{"formula": "zinc blende BP", "sg": "F-43m", "case": "(110) slab, d_slab = 16.1 Å", "xc": "vdW-DF-C09", "conduction band minimum below the vacuum level [eV]": 5.05}
{"formula": "r-BN", "case": "2D form, 3-layer stack", "xc": "DFT-r2SCAN", "remark": "doubtful", "conduction band minimum below the vacuum level [eV]": 1.26, "expt.": "BN (cubic, F-43m): electron affinity -0.3 eV"}
{"formula": "GeBiSbTe4", "sg": "R3m", "case": "2D form, 2-layer stack", "xc": "optB86b-vdW", "remark": "doubtful", "conduction band minimum below the vacuum level [eV]": 5.32}
{"formula": "As2Se3", "sg": "P2_1/c", "case": "2D form, 1L nanosheet", "xc": "PBE+D3(BJ)", "conduction band minimum below the vacuum level [eV]": 3.81}
{"formula": "GeSiO4", "sg": "P-421m", "case": "(001) surface, 11.1 Å film", "xc": "PW91", "conduction band minimum below the vacuum level [eV]": 5.19}
{"formula": "zinc blende AlSb", "case": "(110) slab, d_slab = 11.0 Å", "xc": "PW91", "conduction band minimum below the vacuum level [eV]": 4.09, "expt.": "electron affinity 3.65 eV (single crystal, (110) face, photoelectric threshold minus gap)"}
{"formula": "Hf3SnSe2S6", "sg": "C2/m", "case": "2D form, 1L nanosheet", "xc": "DFT-PBE", "conduction band minimum below the vacuum level [eV]": 6.31}
{"formula": "CdMnTe2", "sg": "P-3m1", "case": "(11-20) slab, d_slab = 8.3 Å", "xc": "revPBE", "conduction band minimum below the vacuum level [eV]": 4.78}
{"formula": "HfSiO4", "sg": "F-43m", "case": "(110) slab, d_slab = 8.7 Å", "xc": "PBE0@PBE", "conduction band minimum below the vacuum level [eV]": 4.27}
{"formula": "Sn2SSe3", "sg": "Cm", "case": "2D form, 2-layer stack", "xc": "r2SCAN+D3(BJ)", "remark": "doubtful", "conduction band minimum below the vacuum level [eV]": 5.17}
{"formula": "tetragonal Sr2MgWO6", "case": "(100) slab, d_slab = 11.1 Å", "xc": "DFT (LDA)", "conduction band minimum below the vacuum level [eV]": 3.62}
{"formula": "CsI", "case": "thin (001)-oriented layer, around 12 Å in thickness", "xc": "HSE06@PBE", "conduction band minimum below the vacuum level [eV]": 1.31}
{"formula": "SnCdSeTe", "sg": "R3m", "case": "(11-20) slab, d_slab = 6.4 Å", "xc": "DFT-PBEsol", "conduction band minimum below the vacuum level [eV]": 3.59}
{"formula": "CdCl2", "case": "2D form", "xc": "DFT-PBEsol", "conduction band minimum below the vacuum level [eV]": 3.94}
{"formula": "24H-CdI2", "case": "2D form, 4-layer stack", "xc": "r2SCAN+D3(BJ)", "conduction band minimum below the vacuum level [eV]": 3.83}
{"formula": "ZB GaAs", "case": "(110) slab, d_slab = 4.1 Å", "xc": "DFT (LDA)", "conduction band minimum below the vacuum level [eV]": 4.06, "expt.": "electron affinity 4.07 eV (single crystal, (110) face, photoelectric threshold minus gap)"}